Simulation summary

the reaction SiH3N(CH3)2* → SiH2N(CH3)2* + H* on Ru/Si-terminated CsCl-type RuSi(110) precovered with 7.2 Cl per nm², 0.97 nm² cell by RPBE//rev-vdW-DF2 (remark: the surface itself rearranges; the layer rearranges into a higher form than its reference, and a lower one may exist; the barrier may be too high, as the path starts above the reactants' lowest state; the reactant is unbound in this method, so this means little) => activation energy (E$_a$) relative to the adsorbed reactant state 0.58 eV
reaction Ru(CH3)Cp(CO)2* → Ru(CH3)(CO)2* + (Cp)* on Ru(0001) precovered with 10.1 H per nm², surface cell area 1.59 nm² by RPBE//rev-vdW-DF2 (remark: the search may have missed a lower arrangement of the layer; DFT didn't follow the whole path) => activation energy (E$_a$) relative to the adsorbed reactant state 1.02 eV, saddle-point energy with respect to the gaseous reactant 0.97 eV
SiFI2(ads) → SiI2(ads) + F(ads) on NiSi(010) (Ni/Si termination, b < a < c) by RPBE//rev-vdW-DF2 (remark: further bonds break past the saddle) => activation energy (E$_a$) relative to the adsorbed reactant state 0.67 eV
the reaction Hf(cyclo[CCHCHCHCH])(Cp)* → Hf(Cp)* + cyclo[CCHCHCHCH]* on Si-terminated HfSi(210) (axes b < c < a) by optB88-vdW//rev-vdW-DF2 (remark: the same calculation in rev-vdW-DF2 missed its lab check) => activation energy (E$_a$) relative to the adsorbed reactant state 0.91 eV
reaction Hf(N(CH3)2)3Cp(NH)* → Hf(N(CH3)2)2Cp(NH)* + N(CH3)2* on Hf/N-terminated HfN(100) by rev-vdW-DF2 (remark: this method missed its lab check) => activation energy (E$_a$) relative to the adsorbed reactant state 0.47 eV
OCCH$_2$CO* dissociation into CH$_2$CO* and CO* on Ir(100) by RPBE//rev-vdW-DF2 => activation energy (E$_a$) relative to the adsorbed reactant state 0.38 eV
Si$_2$Cl$_6$* → SiCl$_2$SiCl$_3$* + Cl* step on Si-terminated NbSi$_2$(10$\bar{1}$2) at a N(CH$_3$)$_2$ precoverage of 3.3 nm⁻², surface cell area 1.53 nm² by rev-vdW-DF2 (remark: this method missed its lab check on clean surfaces' barriers; an adsorbed state may be short-lived; the layer rearranges into a higher form than its reference, and a lower one may exist; the search may have missed a lower arrangement of the layer; getting through the layer probably has a higher barrier) => activation energy (E$_a$) relative to the adsorbed reactant state 0.06 eV
CH$_3$C(ads) → CH$_3$(ads) + C(ads) on Rh(100) by r2SCAN+rVV10//rev-vdW-DF2 (remark: the same calculation in rev-vdW-DF2 missed its lab check) => activation energy (E$_a$) relative to the adsorbed reactant state 1.15 eV